amorphous Si59Y30Al11 oxynitride with 59% N by r2SCAN+rVV10 (remark: a learned potential made the glass) → density (d) 3.747 g/cm3, Young modulus 158 GPa, average number of nearest neighbors per cation 4.73, mean bond length ⟨d⟩ 1.994 angstrom, formation energy per atom -2.12 eV atom⁻¹
a-Bi₂₉.₈Pb₁₂.₈O₅₇.₄ by r2SCAN+rVV10 (remark: a learned potential made the glass) → density (d) 8.102 g/cm3, Young modulus 30.1 GPa, average number of nearest neighbors per cation 4.45, mean bond length ⟨d⟩ 2.261 angstrom, formation energy per atom -1.23 eV atom⁻¹
amorphous B45Si30Y25 oxide by r2SCAN+rVV10 (remark: a learned potential made the glass) → density (d) 3.017 g/cm3, Young modulus 64.7 GPa, average number of nearest neighbors per cation 4.26, mean bond length ⟨d⟩ 1.823 angstrom, formation energy per atom -3.01 eV atom⁻¹
amorphous Si53Al34P13 oxide by r2SCAN+rVV10 (remark: a learned potential made the glass) → density (d) 2.468 g/cm3, Young modulus 74.7 GPa, average number of nearest neighbors per cation 4.05, mean bond length ⟨d⟩ 1.659 angstrom, formation energy per atom -2.93 eV atom⁻¹
tungsten-nickel-boron-phosphorus metallic glass (35 at.% W, 30 at.% Ni, 15 at.% B and 20 at.% P) by r²SCAN (remark: a learned potential made the glass) → density (d) 12.01 g/cm3, mean coordination 10.9, mean bond length ⟨d⟩ 2.543 angstrom, formation energy per atom -0.0930 eV atom⁻¹
amorphous Zn54Ge26W20 oxide by r2SCAN+rVV10 (remark: a learned potential made the glass) → density (d) 5.531 g/cm3, Young modulus 60.1 GPa, average number of nearest neighbors per cation 4.46, mean bond length ⟨d⟩ 1.897 angstrom, formation energy per atom -1.83 eV atom⁻¹
a-Al₁₄.₄Si₁₃.₄Ta₄.₃Y₃.₆O₆₄.₄ by a learned potential → mass per unit volume 3.499 g/cm3, total atomic number density 73.07 atoms/nm³, coordination number averaged over all cations 4.539
a-Ti₁₆.₇Te₁₆.₇O₆₆.₇ by r2SCAN+rVV10 (remark: a learned potential made the glass) → density (d) 4.739 g/cm3, Young modulus 63.9 GPa, average number of nearest neighbors per cation 4.71, mean bond length ⟨d⟩ 1.932 angstrom, formation energy per atom -2.19 eV atom⁻¹